Calculated properties

Within PBEsol+DMFT, Fe8Zn (I4/mmm) is found to have a max. long-lived d moment (PM state) of 2.016 μB and a largest equal-time local magnetic moment of any d shell of 2.465 μB.